Computed values

DFT (PBEsol) predicts that Mo grain boundary diffusion along the Σ9 (221)[11̄0] symmetric tilt boundary in fcc Rh (remark: the same calculation in r2SCAN missed its lab check) has an E_m of the substitutional Mo–Rh vacancy pair along [11̄0] of 1.05 eV, an E_m of the substitutional Mo–Rh vacancy pair along [114̄] of 1.10 eV, a migration activation energy E_m of interstitial(cy) Mo parallel to [11̄0] of 0.97 eV and a migration activation energy E_m of interstitial(cy) Mo parallel to [114̄] of 1.30 eV.